Calculated properties

| Crystal | Symmetry | System | Method | Result |
|---|---|---|---|---|
| ZnAl3C3 | R3m | (11-20) slab, 8.4 Å film | PET-OMat-S (machine-learned potential) | surface formation energy 1.71 J m⁻² |
| Bi2NbVO8 | I-4m2 | (100) slab, 3.7 Å film | LDA+U | calculated energy gap 3.38 eV |